Computed values

We ran r2SCAN+rVV10 on the rubidium gadolinium oxide RbGdO₂ [R3̄m, No. 166] and found that its B0 is 87 GPa. When ScFe₄Zn intermetallic [P6₃mc, No. 186] is calculated with r²SCAN, the density is 6.67 g/cm^3, the decomposition energy ΔEd (compound minus competing phases) is 126 meV atom⁻¹, the E_coh per atom is 4.04 eV per atom and the Fermi-level density of states is 0.46 per eV per atom. We ran r²SCAN on the (105) facet of LaTmO₂Te [I4mm, No. 107] (remark: may be polar) and found that its specific surface energy is 0.82 J/m^2. We ran r²SCAN on the scandium vanadium carbide Sc₄VC₄ [C2/m, No. 12] and found that its B0 is 137 GPa. We ran r²SCAN on KLa₆Hf₁₀Se₆S₂₀ [C2/m, No. 12] and found that its density is 5.81 g/cm^3, its decomposition energy ΔEd (compound minus competing phases) is 1 meV atom⁻¹, its E_coh per atom is 5.79 eV per atom and its Fermi-level density of states is 0.30 per eV per atom. When the (110) facet of barium boride BaB₆ [Pm3̄m, No. 221] is calculated with r2SCAN+rVV10, the specific surface energy is 2.50 J/m^2. When Rb₄Lu₂MgHfO₈ [Pmma, No. 51] is calculated with r2SCAN+rVV10, the density is 6.95 g/cm^3, the decomposition energy ΔEd (compound minus competing phases) is 52 meV atom⁻¹ and the E_coh per atom is 5.59 eV per atom. When the (401̄) facet of TeSe₄ [Cc, No. 9] is calculated with r2SCAN+rVV10 (remark: may be polar), the specific surface energy is 0.20 J/m^2. When the (104) facet of NiPd₃Be₄ intermetallic [P4/mmm, No. 123] (ISPIN = 1) is calculated with r²SCAN, the work function Φ is 5.02 eV. When the (101) facet of tantalum sulfide TaS [I4₁md, No. 109] is calculated with r2SCAN+rVV10, the specific surface energy is 1.34 J/m^2. When the (011̄8) facet of scandium hafnium tantalum carbide ScHf₂TaC₄ [R3̄m, No. 166] is calculated with r²SCAN, the work function Φ is 4.04 eV. We ran r²SCAN on a neutral Pt vacancy in Pt8Ga [I4/mmm] and found that its net moment change per monovacancy (ΔM_vac) is 0.00 μB. When Cu₂ZnSiTe₄ [Pna2₁, No. 33] is calculated with HSE, the cell volume per atom is 27.0 Å3/atom. We ran r²SCAN on the (011̄5) facet of scandium hafnium zirconium nitride ScHfZr₂N₄ [R3̄m, No. 166] and found that its specific surface energy is 2.03 J/m^2. We ran r2SCAN+rVV10 on the cesium lithium antimonide CsLi₂Sb [Pmmn, No. 59] and found that its computed Eg is 1.22 eV. When the nickel zinc nitride Ni₂₆Zn₈N₉ [Amm2, No. 38] is calculated with r²SCAN, the cell volume per atom is 10.3 Å3/atom. We ran r²SCAN on the lithium tungsten nitride Li₁₃W₁₅N₂₈ [R3, No. 146] (remark: the magnetic order is undecided) and found that its maximum atomic magnetic moment μ_max is 0.04 μB, its spontaneous magnetization is 0.02 T, its spin polarization ratio at the Fermi energy (absolute value) is 4 % and its E(lowest non-FM order) − E(FM) is 0.0 meV per magnetic atom. We ran HSE on NaBa₄Cu₃S₄F₄ [P4̄2m, No. 111] and found that its formation enthalpy is -2.29 eV per atom. When the (101̄1) facet of BaSrCaTeO₆ [R3, No. 146] is calculated with r²SCAN, the specific surface energy is 1.22 J/m^2. When the (101̄0) facet of hexagonal PtSn is calculated with GGA-PBEsol, the specific surface energy is 1.11 J/m^2. When LaTa₂Ru₃ intermetallic [I4/mmm, No. 139] is calculated with r²SCAN, the density is 12.35 g/cm^3, the E_coh per atom is 6.84 eV per atom and the Fermi-level density of states is 0.551 per eV per atom. When beta-Ag₂Te [P2₁/c, No. 14] is calculated with r2SCAN+rVV10, the formation enthalpy is -0.08 eV per atom. In experiments on it, the formation enthalpy is -37.2 kJ/mol, or -0.129 eV/atom (298 K). When the (110) facet of Nb₃W₂Si₃C [C2/m, No. 12] is calculated with r2SCAN+rVV10, the specific surface energy is 2.72 J/m^2. We ran r2SCAN+rVV10 on MgAl₃C₂N [P6₃/mmc, No. 194] and found that its rigidity modulus is 105 GPa and its tensile modulus is 258 GPa. We ran r2SCANh on the yttrium aluminum technetium nitride Y₈Al₁₅TcN₂₄ [P1, No. 1] and found that its computed Eg is 1.52 eV. When Al₃BC [P6₃/mmc, No. 194] is calculated with HSE, the computed Eg is 0.00 eV. We ran r2SCAN+U+rVV10 on Cu₂Si₂O₅ [P2/c, No. 13] (remark: with most of the surface rearranged) and found that its average surface energy of the equilibrium crystal shape is 0.78 J/m^2, its Wulff area fraction of the main facet family is 55 %, its Wulff shape flatness is 2.54, its elongation of the Wulff shape is 1.12, its Wadell sphericity of the Wulff polyhedron is 0.77 and its energy of formation of a 5 nm nanocrystal is -2.065 eV per atom. When the (100) facet of rhodium indium telluride Rh₃In₆Te [Fmm2, No. 42] is calculated with r²SCAN (remark: on (100), C next to Rh, O to In), the activation barrier Ea for dissociative adsorption of CO₂(g) calculated with the r2SCAN functional is 0.70 eV, the kinetic barrier to dissociation of surface-bound CO₂ with the r2SCAN meta-GGA is 0.86 eV, the r²SCAN transition state energy for dissociative chemisorption of CO₂ is 0.70 eV and the r2SCAN final-state (FS) energy of CO₂ split into neighbouring adsorbates is -0.46 eV. When the zirconium telluride Zr₅Te₄ [I4/m, No. 87] is calculated with r2SCAN+rVV10, the rigidity modulus is 37 GPa and the tensile modulus is 95 GPa. When the (102) surface of CaF2 [Pnma] is calculated with r2SCAN+rVV10, the specific surface energy is 0.89 J/m^2. In the lab, CaF2 (Fm-3m) shows a surface energy of 0.45 J/m² (experimental). When the lead tin oxide PbSn₉O₂₀ [P2/m, No. 10] is calculated with r2SCAN+rVV10, the net magnetic moment μ is 0.00 μB per atom. When the (011̄8) facet of ordered BaSrMg₀.₅Cd₀.₅MoO₆ [R3̄, No. 148] is calculated with r2SCAN+rVV10, the specific surface energy is 1.25 J/m^2.